First-principles data

According to HSE06 hybrid DFT, α-Zn₂BaAs₂ has a lattice thermal conductivity in its best direction at 300 K by the Boltzmann equation in HSE06 of 2.79 W/(m K) and a share of the lattice thermal conductivity in HSE06 at 300 K that is left in grains of 50 nm of 64.5 %.
At the MPB, on r2SCAN with the gap of HSE06 level, strontium magnesium niobate (Sr₃MgNb₂O₉) (P3̄m1) shows a least pitch of two waveguides at 450 nm of 732 nm.
At the r2SCAN, intrinsic part, bands filled at 300 K level, Zr₄MgN₅ (I4/m) shows a spin Hall conductivity in r2SCAN with the spin along its own flow of 10 ħ/e S/cm and a spin Hall conductivity in r2SCAN of -9 ħ/e S/cm.
At the r2SCAN meta-GGA level, MnAu4 (I4/m) shows a largest atomic moment of 4.29 μB, a magnetisation of 0.60 T, a size of the spin polarisation at Fermi level of 6 % and a lead of parallel spins over the best other order of 55 meV per magnetic atom. In the lab, it shows an ordered moment of 4.15 μB (for Mn, ordered alloy) and a saturation moment per atom of 0.83 μB (Ni4Mo type, 0 K, ordered state).
At the r2SCAN meta-GGA level, Sc2PtSn (Fm-3m) shows a net moment of 0.0 μB per atom.
According to HSE06 hybrid DFT, PbCaTe₂ (P4/mmm) (temperature: 300) has a lattice thermal conductivity in its best direction at 300 K by the Boltzmann equation in HSE06 of 2.42 W/(m K), a mean lattice thermal conductivity with one isotope of each element at 300 K by the Boltzmann equation in HSE06 of 2.32 W/(m K), a share of the heat-carrying phonons' scattering that is by four-phonon collisions at 300 K by the Boltzmann equation in HSE06 of 20.8 %, a free path beyond which half of the heat is carried at 300 K by the Boltzmann equation in HSE06 of 7.5 nm, a lattice thermal conductivity along a at 300 K by the Boltzmann equation in HSE06 of 2.24 W/(m K) and a lattice thermal conductivity along b at 300 K by the Boltzmann equation in HSE06 of 2.24 W/(m K).
According to Boltzmann equation in r2SCAN+rVV10, ordered ZnSe₀.₈S₀.₂ (Imm2) has a share of the lattice thermal conductivity that is tunnelling between modes at 300 K by the Boltzmann equation in r2SCAN of 1.55 %, a ratio of the best direction's lattice thermal conductivity to the worst's at 300 K by the Boltzmann equation in r2SCAN of 1.17, a lattice thermal conductivity in its worst direction at 300 K by the Boltzmann equation in r2SCAN of 13.59 W/(m K), a mean width of the phonons, as a share of their frequency, at 300 K by the Boltzmann equation in r2SCAN of 1.22 % and a mean lattice thermal conductivity in r2SCAN with dispersion forces at 300 K of 14.78 W/(m K).
At the r2SCAN+rVV10 level, Tb₂OCl₃ (C2/m) (remark: 4f moments left out) shows a net moment of 0.0 μB per atom.
According to Boltzmann equation in r2SCAN+U, CuNiV4O12 (P-1) (temperature: 300) has a mean width of the phonons, as a share of their frequency, in r2SCAN+U at 300 K of 3.6 % and a share of the lattice thermal conductivity that is tunnelling between modes at 300 K by the Boltzmann equation in r2SCAN+U of 15.41 %.
According to r2SCAN meta-GGA, Zn2PI (I-42d) has a shear modulus of 21 GPa and a Young's modulus of 54 GPa.
According to r2SCAN meta-GGA, CuLa₂Si (Amm2) has a density of 5.95 g/cm³, an energy above competing phases of 38 meV/atom, a cohesive energy of 4.61 eV/atom and a states at Fermi level of 0.67 per eV per atom.
At the r2SCAN meta-GGA level, Al2Si (Fm-3m) shows a volume of 18 Å³ per atom.